Computed values

| Crystal | Symmetry | Theory | Result |
|---|---|---|---|
| Ca2Mg(BO3)2 | C2/m | r²SCAN | vib. free energy (50 K) 92 meV atom⁻¹; vib. free energy (100 K) 91 meV atom⁻¹; vib. free energy (200 K) 84 meV atom⁻¹; vib. free energy (298 K) 71 meV atom⁻¹; vib. free energy (600 K) -1 meV atom⁻¹; vib. free energy (1000 K) -149 meV atom⁻¹ |
| paramelaconite (Cu4O3) | - | r²SCAN | net spin moment 0.0 Bohr magnetons per atom |